When O-vacancy-assisted migration of O-site Cl in Al<sub>2</sub>O<sub>3</sub> [R-3c, no. 167] (corundum, q=+1) is calculated with HSE06 (remark: At the highest saddle the closed shell isn't the lowest electronic state), the E<sub>mig</sub> within the (0 0 1) plane is 5.04 eV and the maximum saddle-point energy of jumps in which the solute moves is 4.74 eV.

We ran HSE06 on Sb<sub>i</sub> diffusion in Ga<sub>2</sub>O<sub>3</sub> [C2/m, no. 12] (β-phase, q=+3) and found that its [0 1 0] migration barrier is 0.88 eV.

When H<sub>i</sub> diffusion in CaF<sub>2</sub> (fluorite-type, q=+1) is calculated with RPA+ on r²SCAN's orbitals (remark: this method missed its lab check), the migration energy for three-dimensional diffusion is 0.44 eV.

We ran r²SCAN on F<sub>i</sub> diffusion in GaSb [F-43m, no. 216] (zinc-blende, q=-1) and found that its migration barrier in all three dimensions is 0.68 eV.

When Mo migration by the interstitial mechanism in SiC (4H, charge +1, unpaired electrons: 1) is calculated with HSE06 (remark: In earlier runs, with structures that HSE06 relaxed itself, its barrier was 3.55 eV, so r2SCAN's may not suit this or the later methods; this method missed its lab check), the E<sub>mig</sub> (within the (0 0 1) plane) is 3.68 eV.

When Br<sub>i</sub> diffusion in ordered In<sub>0.5</sub>Ga<sub>0.5</sub>As (ordered zinc-blende, q=-1) is calculated with r²SCAN (remark: not checked against measurements), the E<sub>mig</sub> (within the (0 0 1) plane) is 0.98 eV.

When Si migration by the vacancy mechanism in HfO2 (monoclinic, on Hf's site, paired with a vacancy of Hf, charge -4) is calculated with HSE06 (remark: this method missed its lab check), the [1 -1 -1] migration barrier is 5.02 eV.

When Fe<sub>i</sub> diffusion in Si<sub>2</sub>N<sub>2</sub>O (orthorhombic, q=+2, unpaired electrons: 4) is calculated with CCSD(T) embedded in RPA+ (remark: The program warned of embedding_open_shell_cut; this method missed its lab check), the [0 0 1] migration barrier is 0.76 eV.

We ran RPA+ on r²SCAN's orbitals on Cu<sub>i</sub> diffusion in WSe<sub>2</sub> (bulk 2H, q=+1) (remark: this method missed its lab check) and found that its E<sub>mig</sub> (within the (0 0 1) plane) is 0.41 eV.

We ran r²SCAN on P<sub>i</sub> diffusion in ZnTe (zinc-blende, q=+1) (remark: this method missed its lab check) and found that its migration energy for three-dimensional diffusion is 0.79 eV.

We ran r²SCAN on Mg-vacancy-assisted migration of Mg-site Cd in MgO [Fm-3m, no. 225] (rock-salt, q=-2) and found that its migration barrier in all three dimensions is 2.07 eV and its maximum saddle-point energy of jumps in which the solute moves is 1.53 eV.

When Hf migration by the interstitial mechanism in Si (diamond-cubic, charge 0, unpaired electrons: 2) is calculated with r²SCAN (remark: If the spin changes on the way, to 0 unpaired electrons, the barrier in HSE06 could be as low as 2.17 eV), the migration energy for three-dimensional diffusion is 2.26 eV.

When Cu migration by the interstitial mechanism in YF3 (orthorhombic, charge +1) is calculated with r²SCAN (remark: this method missed its lab check), the [0 1 0] migration barrier is 0.71 eV.

When Hf migration by the interstitial mechanism in GeO2 [P42/mnm] (rutile, charge +2) is calculated with r²SCAN (remark: At the lowest form or the saddle a carrier is only weakly bound, and spreads over much of the supercell), the E<sub>mig</sub> within the (0 0 1) plane is 2.86 eV and the upper-bound migration barrier for 3D percolation is 3.15 eV.

We ran r²SCAN on Li<sub>i</sub> diffusion in Y<sub>3</sub>Al<sub>5</sub>O<sub>12</sub> [Ia-3d, no. 230] (garnet, q=+1) and found that its migration barrier in all three dimensions is 0.27 eV.

When Ta migration by the interstitial mechanism in HfZrO4 [Pc] (ordered ferroelectric, charge +5) is calculated with r²SCAN (remark: The r2SCAN search in the smaller supercell gave a path whose top lies 0.3 eV above this path's highest saddle in that same cell; r2SCAN's barrier changed by -0.65 eV from the smaller supercell to the larger, so it may not be converged in the cell's size), the [1 0 -1] migration barrier is 2.46 eV, the upper limit on E<sub>mig</sub> for (0 1 0) in-plane diffusion is 2.60 eV and the upper-bound migration barrier for 3D percolation is 3.11 eV.

When Ru<sub>i</sub> diffusion in CdTe [F-43m, no. 216] (zinc-blende, q=0, unpaired electrons: 2) is calculated with r²SCAN (remark: The search reached its limit of time before it had tried every likely hop, so a lower path is likelier than usual), the migration barrier in all three dimensions is 0.33 eV.

We ran RPA+ on r²SCAN's orbitals on Sn<sub>i</sub> diffusion in InP (zinc-blende, q=+2) and found that its migration energy for three-dimensional diffusion is 0.87 eV.

When Cl migration by the vacancy mechanism in WS2 (bulk 2H, on S's site, paired with a vacancy of S, charge +1) is calculated with RPA+ on HSE06's orbitals (remark: At the highest saddle the closed shell isn't the lowest electronic state; The program warned of gap_may_close; this method missed its lab check), the migration energy (at least along the [1 0 0] direction) is 3.18 eV.

When Au<sub>i</sub> diffusion in In<sub>2</sub>O<sub>3</sub> [Ia-3, no. 206] (bixbyite, q=+1) is calculated with HSE06, the migration barrier in all three dimensions is 0.93 eV.

We ran r²SCAN on Co<sub>i</sub> diffusion in BAs [F-43m, no. 216] (zinc-blende, q=+1, unpaired electrons: 2) and found that its migration barrier in all three dimensions is 1.92 eV.

When Li migration by the vacancy mechanism in LiF (rock-salt, charge -1) is calculated with HSE06, the E<sub>mig</sub> for a single NN jump of 2.82 Å is 0.64 eV.

We ran RPA+ on r²SCAN's orbitals on N-vacancy-assisted migration of N-site C in AlN (wurtzite, q=+2) (remark: this method missed its lab check) and found that its E<sub>mig</sub> (within the (0 0 1) plane) is 3.40 eV.

When V<sub>Ba</sub> migration in ordered Ba<sub>0.875</sub>Sr<sub>0.125</sub>TiO<sub>3</sub> [I4mm, no. 107] (ion charge: 2, path: the easiest) is calculated with HSE06 on a learned potential's paths, the migration barrier is 4.01 eV.